Computed values

Cs<sub>2</sub>HSbZn (#11) / DFT-PBEsol / isotropic shear modulus μ (Hill approximation) 7.12 GPa / polycrystalline Young's modulus (Hill) 18.48 GPa / highest Γ-point phonon frequency of the simulation cell 1310 cm⁻¹ / Poisson's ratio ν<sub>H</sub> in the Hill approximation 0.298 / longitudinal sound velocity v<sub>l</sub> (polycrystalline) 2.374 km s⁻¹ / transverse acoustic velocity v<sub>T</sub> in polycrystalline form 1.273 km s⁻¹
intermetallic ScPt<sub>2</sub>In, film, in (110) orientation,, ≈9 Å thick, In → Al substitution at the outermost In sites / DFT (LDA) / WF 4.40 eV
zirconium iodide (ZrI<sub>2</sub>), two-dimensional (2D) nanosheet / DFT (LDA) / E<sub>vac</sub> − E<sub>VBM</sub> 4.37 eV
intermetallic Hf<sub>3</sub>Ru<sub>2</sub>Pd(101) slab (#123), film thickness 12.1 Å / BEEF-vdW (remark: doubtful: it includes the strain energy of another functional's geometry) / γ<sub>surf</sub> 2.34 J/m²